First-principles data

Within r²SCAN, an O atom (of a hydroxyl; neighbours Zn at 2.08 Å (which has 4 O), In at 2.22 Å (6 O), Zn at 2.26 Å (5 O); H at 0.969 Å; 0.97 Å from the defect) at interstitial H (charge -1; as a hydroxyl; nearest metals Zn at 2.4 Å, Zn at 2.5 Å, In at 2.6 Å, Zn at 3.0 Å and Ga at 3.4 Å) in amorphous InGaZnO4 (remark: not checked against measurements; a learned potential made the glass; metals trap two of the electrons, and in HSE06 such forms are almost never as stable as charge +1; without the cell's charged background, about 0.2 eV higher per unit of positive charge; with the core hole its sign may differ) is found to have an O 1s binding energy shift without final-state effects, relative to the O average in the defect-free film of 0.43 eV and an O 1s binding energy shift in the initial-state approximation, relative to the same atom without the defect of 0.18 eV.